At the PBEsol level, the (0 0 1) surface plane of tetragonal Au2 Mn1 [I4/mmm] (slab thickness = 17.2 Å) shows a mean nearest-neighbour distance of 2.739 Å, a film thickness (nucleus to nucleus) of 15.72 Å and a minimum interatomic distance of 2.730 Å.
At the PBE level, the (0 0 1) surface plane of orthorhombic Nb1 W1 [Cmme] (slab thickness = 9.2 Å) shows a mean nearest-neighbour distance of 2.746 Å, a film thickness (nucleus to nucleus) of 6.675 Å and a minimum interatomic distance of 2.735 Å.
According to r2SCAN, the (010) surface of marcasite-type OsP2 [Pnnm] (11.8 Å film) has a mean nearest-neighbour distance of 2.251 Å, a film thickness (nucleus to nucleus) of 10.44 Å and a minimum interatomic distance of 2.211 Å.
According to PBEsol, the (11$\bar{2}$0) surface plane of hexagonal Lu1 Mg1 [P$\bar{6}$m2] (slab thickness = 4.9 Å) has a mean nearest-neighbour distance of 3.202 Å, a film thickness (nucleus to nucleus) of 3.246 Å and a minimum interatomic distance of 3.161 Å.